First-principles data

With HSE06, we obtain for a neutral Au monovacancy (V_Au) (10-fold site) in Al2 Au4 Ca1 Sc1 (#166) (cell size N_atoms = 32) an electronic DOS in a window of about ±0.4 eV centered on the Fermi energy of 0.338 states/eV per atom.